First-principles data

Crystal; Space group; Theory; Result
V₂Co₉Ni; P4/mmm; r2SCAN; "field gradient Vzz (V) -0.38 ×10²¹ V/m²; field gradient's asymmetry (V) 0.00; quadrupole coupling size (V) 0.472 MHz; highest NQR line (V) 0.101 MHz; field gradient Vzz (Ni) -0.07 ×10²¹ V/m²; field gradient's asymmetry (Ni) 0.00"
AcGaO₃; Pm3̄m; r2SCAN; "field gradient Vzz (Ga) 0.00 ×10²¹ V/m²; field gradient Vzz (Ac) 0.00 ×10²¹ V/m²; field gradient Vzz (O) 5.74 ×10²¹ V/m²; field gradient's asymmetry (O) 0.00; quadrupole coupling size (O) 3.55 MHz; highest NQR line (O) 1.07 MHz"
ZnGa15; P-6m2; r2SCAN; "field gradient Vzz (Zn) -3.93 ×10²¹ V/m²; field gradient's asymmetry (Zn) 0.00; quadrupole coupling size (Zn) 11.6 MHz; highest NQR line (Zn) 3.48 MHz"
FePd₂; P3̄m1; r2SCAN; "field gradient Vzz (Fe) -0.63 ×10²¹ V/m²; field gradient's asymmetry (Fe) 0.00; field gradient Vzz (Pd) 5.73 ×10²¹ V/m²; field gradient's asymmetry (Pd) 0.00; quadrupole coupling size (Pd) 91.4 MHz; highest NQR line (Pd) 27.4 MHz"
LaNi₂P₂; P4/nmm; r2SCAN; "field gradient Vzz (La) -0.10 ×10²¹ V/m²; field gradient's asymmetry (La) 0.00; quadrupole coupling size (La) 0.474 MHz; highest NQR line (La) 0.102 MHz"
SnIrSe₄; C2/m; r2SCAN+rVV10; "field gradient Vzz (Sn) -7.76 ×10²¹ V/m²; field gradient's asymmetry (Sn) 0.49"
Pd₉CuSb₂; P4/mmm; r2SCAN; "field gradient Vzz (Cu) -0.47 ×10²¹ V/m²; field gradient's asymmetry (Cu) 0.00; quadrupole coupling size (Cu) 2.51 MHz; highest NQR line (Cu) 1.25 MHz; field gradient Vzz (Sb) -1.64 ×10²¹ V/m²; field gradient's asymmetry (Sb) 0.00"
ScRh₄Ge₂; Pnma; r2SCAN; "field gradient Vzz (Sc) 2.49 ×10²¹ V/m²; field gradient's asymmetry (Sc) 0.37; quadrupole coupling size (Sc) 13.2 MHz; highest NQR line (Sc) 2.80 MHz"